First-principles data

W<sub>3</sub>NbSe<sub>8</sub> in P-6m2, No. 187
functional: LDA
density of states within about 0.4 eV of the Fermi energy: 0.223 states/eV per atom

Al<sub>5</sub>Ga<sub>2</sub>As<sub>5</sub>Sb<sub>2</sub> in R3m, No. 160
functional: PBEsol
lowest optical phonon frequency at Γ (imaginary shown as negative): 32.39 cm⁻¹